## NbAlO₄ in P2₁2₁2, orthorhombic, neutral V_{O} (next to 1 Al and 2 Nb), periodic cell with 24 atoms
GW (G0W0@r2SCAN) results
calculated maximum bandgap in the neighbourhood of the Fermi energy: 2.194 eV
calculated E_gap (HOMO-LUMO): 1.226 eV

## BiPd₅Se₂, Sb_{Bi} in a sheet, sublattice concentration 1/4
BEEF-vdW results
remark: doubtful: it includes the strain energy of another functional's geometry
substitution energy: -0.5 eV

## HfCuNS(112̄0) slab in R3̄m, rhombohedral, 3.6 Å thick film
r2SCAN+D3(BJ)-ATM results
conduction band minimum below the vacuum level: 4.2 eV

## VMnRbBr₆(112̄0) slab in P312, trigonal, 13.3 Å thick film
r2SCAN meta-GGA results
ionization energy: 6.3 eV

## Mo₈WTa₂(001) slab in C2/m, monoclinic, 6.8 Å thick film
MACE-MPA-0 (machine-learned potential) results
γ_surf: 3.4 J/m²

## Ni₃Si₄(010) slab in C2/m, monoclinic, 9.0 Å thick film
HSE06 hybrid DFT results
density of states N(E) averaged over approximately EF ± 0.2 eV: 0.320 states/eV per atom

## La3CeCo2Ni2N2 in Fmmm
r2SCAN meta-GGA results
remark: doubtful
ΔEf: -0.6 eV/atom

## Al₂Cu₄HfCa in P6̄m2, hexagonal
DFT (PBEsol) results
density of states N(E) averaged over approximately EF ± 0.4 eV: 0.444 states/eV per atom

## AlAg₄La₅ in P4/mmm, tetragonal
r2SCAN+D4 results
density of states N(E) averaged over approximately EF ± 0.4 eV: 0.918 states/eV per atom

## Zn₂Zr₃La₂(112̄0) slab in R3m, rhombohedral, 10.2 Å thick film
vdW-DF-cx results
remark: doubtful: it includes the strain energy of another functional's geometry
γ_surf: 1.5 J/m²

## TlGdTe₂(112̄0) slab in R3̄m, rhombohedral, 8.8 Å thick film
HSE06 hybrid DFT results
maximum local spin moment: 6.914 μ_B

## Ca₅Ge₃O in Fmmm, orthorhombic, Ga_{Ge} (site 3 of 3), sublattice concentration 1/12
HSE06 hybrid DFT results
density of states N(E) averaged over approximately EF ± 0.4 eV: 0.373 states/eV per atom

## Pd₅Se₂ in P1̄, triclinic
optB88-vdW results
density of states N(E) averaged over approximately EF ± 0.4 eV: 0.647 states/eV per atom

## Au₂Y(001) slab in I4/mmm, tetragonal, 13.4 Å thick film
DFT-LDA results
density of states N(E) averaged over approximately EF ± 0.2 eV: 0.638 states/eV per atom

## Al2PAs in R-3m, neutral As vacancy, 32-atom cell, from the pure elements
rMS-RPBEl results
remark: doubtful: it includes the strain energy of another functional's geometry
ΔEf: 1.1 eV

## YIn7 in Fm-3m, neutral O interstitial, 32-atom cell
HSE06 hybrid DFT results
density of states N(E) averaged over approximately EF ± 0.4 eV: 0.420 states/eV per atom